First-principles data

r2SCAN+rVV10 run on Ge4Se3S (P-1), substitutional cadmium on the germanium site, an ordered alloy, on the 2i site with 1 S + 2 Se neighbours at a mean 2.53 Å finished: Bader charge of the Cd atom in charge state 0 = 0.86 e
r2SCAN+rVV10 run on (111) CdF2, top Cd atom (originally bonded to 7 F) carrying 1 acac (the surface has 1 F fewer), 1.50 nm² cell finished: Cd Bader charge = 1.52 e, Q_Bader(ligands, total) = -0.57 e, Δz(Cd), outward positive = 0.05 Å, minimum bond length of the Cd atom to the surface = 2.26 Å, Nb(Cd–surface), remaining = 6